DFT results

Cs2LiBiO3 (P213), temperature: 300 by Boltzmann equation in r2SCAN -> mean phonon thermal conductivity at room temperature calculated with the r2SCAN functional 0.81 W/mK, lattice thermal conductivity along the least conductive direction at room temperature (BTE, r2SCAN) 0.81 W/mK, highest-to-lowest directional ratio of lattice thermal conductivity κl at room temperature obtained by solving the BTE with r2SCAN force constants 1.00, mean relative phonon linewidth at room temperature (BTE, r2SCAN) 4.20 %, relative coherence contribution to the lattice thermal conductivity at room temperature (BTE, r2SCAN) 22.00 %
Ga2Ni2CoGe (#38) by PBEsol -> elastic shear modulus 88 GPa, Young's modulus of elasticity 223 GPa
ordered Na0.5Li0.5SnBr1.5Cl1.5 (#146), (10-14) face by r2SCAN+rVV10 -> E_surf 0.22 J/m²
HgK (#2) by r2SCAN -> ρ(300 K) 44.6 micro-ohm cm
GaSbS (Pbam) by r2SCAN+rVV10 -> cell volume per atom 26.0 Å3/atom
CrBeLuO4 (#62) by r2SCAN -> elastic shear modulus 98 GPa, Young's modulus of elasticity 247 GPa
GaAlO3 (Pna21) by r2SCAN -> total magnetic moment per atom 0.00 μB per atom
PdMg5Si (#123), (100) face by r2SCAN -> E_surf 0.85 J/m²
MgGaCN3 (#156) by r2SCANh -> total magnetic moment per atom 0.00 μB per atom
Be2MgN2 (#164) by r2SCAN -> incompressibility 198 GPa
Sr2SF2 (P-3m1) by PBE0 -> ΔEf -3.38 eV per atom
perovskite-type Rh3YB (#221), (211) face by r2SCAN+rVV10 -> E_surf 2.69 J/m²
La4RuN5 (Immm), gap: HSE06, wavelength: 248, period: 100, width: 30, height: 150 by r2SCAN+rVV10, with independent particles -> real part of the film's complex refractive index at 248 nm 2.56, k (film, λ = 248 nm) 1.20
Mg2VO3 (Immm) by r2SCAN+U -> D_calc 4.27 g/cm³, ΔE vs. competing phases 5 meV atom⁻¹
LiVAu6 (Fm-3m) by r2SCAN -> D_calc 15.38 g/cm³, ΔE vs. competing phases 56 meV atom⁻¹, cohesive energy Ec 3.54 eV per atom, electronic density of states at the Fermi level N(EF) 0.40 per eV per atom
Bi2Pb5Te8 (#12) by r2SCAN+rVV10 -> total magnetic moment per atom 0.00 μB per atom
Cs3KSn (I-43m) by r2SCAN (remark: the magnetic order is undecided) -> total magnetic moment per atom 0.05 μB per atom
TiZnO3 (#167) by HSE06 -> calculated minimum direct energy gap 4.08 eV; vs experimental value: TiZnO3 (R-3): band gap 3.1 eV
NdCu2BS4 (P3121), (11-22) surface by r2SCAN -> E_surf 0.62 J/m²
TiTa2S6 (P-31m) by r2SCAN+rVV10 -> current spin polarization P (majority minus minority) 0.00 %, r.m.s. velocity on the Fermi surface 5.14 10⁵ m/s, smallest principal plasma frequency 1.35 eV, product of bulk resistivity and electron mean free path 17.2 10⁻¹⁶ Ω m², ρ0λ along the optimal transport axis 12.0 10⁻¹⁶ Ω m², highest ρλ among the transport axes 131.4 10⁻¹⁶ Ω m²
ordered Cs1.5Rb0.5PbSi (#120) by r2SCAN -> D_calc 4.64 g/cm³, cohesive energy Ec 2.47 eV per atom
tetragonal zircon BiVO4 (I41/amd), (310) surface by r2SCAN -> E_surf 0.46 J/m²
Ta6BeMg2O11 (#156) by r2SCAN -> incompressibility 210 GPa
WErB4 (#191) by r2SCAN -> D_calc 11.08 g/cm³, ΔE vs. competing phases 129 meV atom⁻¹, electronic density of states at the Fermi level N(EF) 0.24 per eV per atom
RuAgO4 (#88) by r2SCAN -> calculated band gap Eg 0.00 eV
SF7B (#143) by the Bethe-Salpeter equation for an X-ray absorption spectrum (on r2SCAN's bands) -> σ_abs at the first S K-edge XAS peak (BSE) 1.47 Mb
WVO4 (#2) by HSEsol -> calculated minimum direct energy gap 1.73 eV, D_calc 8.00 g/cm³, ΔE vs. competing phases 45 meV atom⁻¹
CaCu4P2 (R-3m) by G0W0 from r2SCAN -> G0W0 electron lifetime at 2 eV 10.8 fs, electron inelastic mean free path λ at 2 eV in the G0W0 approximation 4.8 nm, electron inelastic mean free path λ at 5 eV in the G0W0 approximation 1.5 nm, quasihole lifetime at 2 eV from one-shot GW 7.8 fs, inelastic scattering length of holes at 2 eV in the G0W0 approximation 2.6 nm
MgSiO3 ilmenite by r2SCAN -> elastic shear modulus 134 GPa, Young's modulus of elasticity 332 GPa; vs experimental value: shear modulus 132 GPa (ilmenite structure, 298 K, isotropic average); MgSiO3 (phase not stated): Young's modulus 90 GPa (ceramic)
triclinic WO3 (P-1) by r2SCAN -> lattice thermal conductivity along the a axis at room temperature from the Boltzmann transport equation with r2SCAN 8.69 W/mK, component of the lattice thermal conductivity tensor along b at room temperature (DFT-r2SCAN, BTE) 6.66 W/mK, lattice thermal conductivity κL in the c direction at room temperature from the phonon BTE with the r2SCAN functional 5.45 W/mK, Λ at κ_cum/κL = 0.5 (r2SCAN phonon BTE, 300 K) 14.4 nm, κL (avg., isotopically pure, 300 K, r2SCAN-BTE) 6.94 W/mK, proportion of heat-carrying phonon scattering due to four-phonon interactions in an r2SCAN BTE calculation at room temperature 6.7 %
Cu2Ta4O11 (C2/c), temperature: 300 by Boltzmann equation in PET-MAD, on a structure that the potential relaxed and DFT didn't -> κC/(κP + κC) at room temperature (phonon BTE, ML potential) 47.12 %, MLIP-BTE ratio of four-phonon to total scattering for heat-conducting modes at room temperature 10.4 %, MFP below which phonons contribute 50% of κ_lat at room temperature (ML potential, BTE) 1.8 nm, lattice thermal conductivity along the a axis at room temperature from the Boltzmann transport equation with a machine learning interatomic potential 1.37 W/mK, κ_lat along the b axis at room temperature from the phonon Boltzmann equation with a machine-learned potential 1.29 W/mK, κph ∥ c (300 K, BTE, ML potential) 1.84 W/mK
HfPo (#129) by r2SCAN+D4 -> free-carrier plasma frequency along the direction where it is highest 2.57 eV, product of bulk resistivity and electron mean free path 26.7 10⁻¹⁶ Ω m², ρ0λ along the optimal transport axis 22.9 10⁻¹⁶ Ω m², highest ρλ among the transport axes 39.7 10⁻¹⁶ Ω m²